{"formula": "C2H5O3Re", "sg": "P2_1/c", "case": "at 1.5 GPa", "xc": "HSE06+D3", "longest distance from O to its first shell of neighbours [Å]": 1.705, "change in volume [%]": -9.793}
{"formula": "Ge1 O4 Sr2", "sg": "Fddd", "case": "+1.6% strain applied along the [100] axis", "xc": "r2SCAN", "longest distance from O to its first shell of neighbours [Å]": 1.774, "mean transverse strain [%]": -0.422}
{"formula": "ordered Ta1.5Nb0.5O5", "sg": "P1", "case": "+1.5% strain applied along the [100] axis", "xc": "r2SCAN", "longest distance from O to its first shell of neighbours [Å]": 2.199, "mean transverse strain [%]": -0.389}
{"formula": "O7 Pb1 Ti3", "sg": "P2_1/m", "case": "-1% strain applied along the [100] axis", "xc": "r2SCAN", "longest distance from O to its first shell of neighbours [Å]": 2.264, "mean transverse strain [%]": 0.255}
{"formula": "La2AgAuO4", "sg": "P-1", "case": "-1% uniaxial strain along [010]", "xc": "HSE06", "longest distance from O to its first shell of neighbours [Å]": 2.447, "mean transverse strain [%]": 0.311}
{"formula": "Cu3 O5 Sr2", "sg": "Immm", "case": "-2.25% (001) biaxial strain", "xc": "r2SCAN", "longest distance from O to its first shell of neighbours [Å]": 2.165, "strain normal to the (001) plane [%]": 2.054}
{"formula": "O6 Ta2 Zn1", "sg": "C2", "case": "+2.4% (001) biaxial strain", "xc": "r2SCAN", "longest distance from O to its first shell of neighbours [Å]": 2.167, "strain normal to the (001) plane [%]": -2.120}
{"formula": "O5 Ti1 W1", "sg": "Pmc2_1", "xc": "PBEsol", "longest distance from O to its first shell of neighbours [Å]": 1.880}
{"formula": "O9 Si4 Sn1", "sg": "C2", "case": "at 6 GPa", "xc": "HSE06", "longest distance from O to its first shell of neighbours [Å]": 1.824, "change in volume [%]": -4.249}
{"formula": "monoclinic BaBiO3", "sg": "C2/m", "case": "+3% strain applied along the [001] axis", "xc": "HSE06", "longest distance from O to its first shell of neighbours [Å]": 2.331, "mean transverse strain [%]": -0.908}
{"formula": "Cu1 O1", "sg": "Cmce", "case": "-0.5% strain applied along the [100] axis", "xc": "r2SCAN", "longest distance from O to its first shell of neighbours [Å]": 1.966, "mean transverse strain [%]": 0.264}
{"formula": "C5H10N2O6", "sg": "P2_1", "case": "at 4 GPa", "xc": "r²SCAN+D3(BJ)", "longest distance from O to its first shell of neighbours [Å]": 1.267, "change in volume [%]": -13.82}
{"formula": "montroydite (HgO)", "case": "-0.75% strain applied along the [100] axis", "xc": "r²SCAN+D3(BJ)", "longest distance from O to its first shell of neighbours [Å]": 2.062, "mean transverse strain [%]": 0.347}
{"formula": "C22H12N2O2S", "sg": "P-1", "case": "at 4 GPa", "xc": "rVV10", "longest distance from O to its first shell of neighbours [Å]": 1.456, "change in volume [%]": -14.55}
{"formula": "C6H11Cl3O2", "sg": "P2_1/c", "case": "at 1 GPa", "xc": "HSE06+D3", "longest distance from O to its first shell of neighbours [Å]": 0.990, "change in volume [%]": -7.111}
{"formula": "Cu2 O3 Sr1", "sg": "Cmmm", "xc": "r2SCAN", "longest distance from O to its first shell of neighbours [Å]": 1.967}